Formula; Theory; E_ads(H) from HSE06+D4 [eV]
barite-type barium manganate(210) slab; the study of adsorption in HSE06+D4 (starting from r²SCAN's structures); -1.90